Q: What does rev-vdW-DF2 give for Zr5SnN8 (space group F-43m, no. 216) (remark: doubtful)?
A: The hole mass (harmonic mean over directions) is 0.656 m_e.

Q: What does LDA give for ordered Sn0.25Ge0.5Si0.25O2 (space group Cmmm, no. 65)?
A: The hole mass (harmonic mean over directions) is 1.379 m_e.

Task: estimate the r2SCAN result for Li2BeSnSe4 (space group I-4, no. 82) (pressurized to 1 GPa).
Answer: hole mass (harmonic mean over directions) 0.541 m_e

Task: estimate the GLLB-SC result for CHI3 (space group P63, no. 173) (pressurized to 3 GPa).
Answer: hole mass (harmonic mean over directions) 0.622 m_e

Q: What does r2SCAN give for ordered RbO2I0.25Cl0.75 (space group Imm2, no. 44) (uniaxially strained by +2% along [010])?
A: The hole mass (harmonic mean over directions) is 1.789 m_e, the energy relative to the unstrained cell is 0.507 meV/atom and the uniaxial stress, positive in tension is 0.530 GPa.

Task: estimate the r2SCAN result for MgPbSe2 (space group I-42d, no. 122).
Answer: hole mass (harmonic mean over directions) 0.699 m_e

Q: What does TASK give for CsTaN2O8 (space group C2/m, no. 12) (remark: doubtful)?
A: The hole mass (harmonic mean over directions) is 3.311 m_e.

Task: estimate the r2SCAN result for ordered Cs0.5Rb0.5PbBr3 (space group P4/mmm, no. 123).
Answer: hole mass (harmonic mean over directions) 0.174 m_e

Task: estimate the HSE06 result for IrSbP (space group P21/c, no. 14) (biaxially strained by +1.6% in the (001) plane, cell otherwise fixed) (remark: doubtful).
Answer: hole mass (harmonic mean over directions) 0.385 m_e

Task: estimate the r²SCAN+D3(BJ) result for S (space group C2/c) (at 6 GPa) (remark: doubtful).
Answer: hole mass (harmonic mean over directions) 1.270 m_e

Task: estimate the PBEsol+D3(BJ) result for ordered Ga0.5Al0.5P0.25As0.75 (space group P3m1, no. 156) (uniaxially strained by +2% along [0001]).
Answer: hole mass (harmonic mean over directions) 0.191 m_e, energy relative to the unstrained cell 3.900 meV/atom and uniaxial stress, positive in tension 2.886 GPa

Q: What does optB88-vdW give for C6H2B2Cl2Te4 (space group P-1, no. 2) (pressurized to 2 GPa)?
A: The hole mass (harmonic mean over directions) is 1.075 m_e.

Task: estimate the r2SCAN result for In2Ga2Te3Se3 (space group Cm).
Answer: hole mass (harmonic mean over directions) 0.452 m_e

Task: estimate the r2SCAN result for paratellurite (TeO2) (biaxially strained by +3% in the (001) plane, cell otherwise fixed).
Answer: hole mass (harmonic mean over directions) 3.235 m_e, median energy of the optical transitions 6.396 eV, energy relative to the unstrained cell 6.310 meV/atom and mean in-plane stress, positive in tension 2.398 GPa

Task: estimate the r2SCAN result for Sc2GeS4 (space group C2/m, no. 12).
Answer: hole mass (harmonic mean over directions) 0.830 m_e

Q: What does rev-vdW-DF2 give for Ge2ZrF8 (space group C2/m, no. 12) (uniaxially strained by +1% along [010])?
A: The hole mass (harmonic mean over directions) is 1.493 m_e, the energy relative to the unstrained cell is 0.443 meV/atom and the uniaxial stress, positive in tension is 1.040 GPa.

Task: estimate the MN12-SX result for ReO3-type WO3 (remark: doubtful).
Answer: hole mass (harmonic mean over directions) 1.594 m_e

Q: What does SCAN give for ordered HfGe0.5Si0.5O4 (space group I-4, no. 82) (+0.5% (001) biaxial strain) (remark: doubtful)?
A: The hole mass (harmonic mean over directions) is 1.491 m_e.

Experimentally, TiO2 (anatase, I41/amd) has a hole mass of 0.8 m_e.
Task: estimate the PBEsol result for TiO2 (space group P63/mmc, no. 194) (remark: doubtful).
Answer: hole mass (harmonic mean over directions) 1.421 m_e

Q: What does BEEF-vdW give for CO2-III (space group Cmce) (at 4 GPa)?
A: The hole mass (harmonic mean over directions) is 2.675 m_e.

Q: What does vdW-DF-C09 give for ordered Mg0.5Zn0.5Se (space group P3m1, no. 156) (under uniaxial strain of +4.5% in the [0001] direction, other dimensions fixed)?
A: The hole mass (harmonic mean over directions) is 0.376 m_e.

Task: estimate the PBEsol result for alpha-B2O3 (space group P3121) (+3% uniaxial strain along [0001], other dimensions held) (remark: doubtful).
Answer: hole mass (harmonic mean over directions) 3.522 m_e

Task: estimate the r2SCAN result for Zn4SnTe5 (space group Imm2, no. 44) (remark: doubtful).
Answer: hole mass (harmonic mean over directions) 0.542 m_e

Q: What does r2SCAN give for ScGa2AlN4 (space group Pmm2) (remark: doubtful)?
A: The hole mass (harmonic mean over directions) is 1.369 m_e.